First-principles data

Formula	Symmetry	System	Functional	Remark	Result
Mn3Pd4In	I4/mmm	-	PET-OMat-S (machine-learned potential)	not the ground state	volume 15.8 Å³ per atom
La2S2HF	Ama2	-	r2SCAN meta-GGA	-	ΔH_f -2.65 eV atom⁻¹
rhodochrosite (MnCO3)	R-3c	-	r2SCAN meta-GGA	-	conduction-band effective mass 1.36 mₑ
NiZrO3	R-3	-	TM	doubtful: it includes the strain energy of another functional's geometry	ΔH_f -2.35 eV atom⁻¹
NbO	Pm-3m	+1.5% uniaxial strain along [111], other dimensions held	SCAN	-	N(E) within ~0.2 eV of E_F 0.336 states/eV per atom
LaNi2C4	I41/amd	cell parameters taken from LaNi2O4	HSE06 hybrid DFT	-	calculated E_gap 0.00 eV
rock-salt YO	-	-	v2-sregTM	-	N(E) within ~0.2 eV of E_F 0.405 states/eV per atom; avg. Fermi velocity v_F 8.439 10⁵ m/s
KHgN3O6	R3	-	CAM-B3LYP	-	volume 14.7 Å³ per atom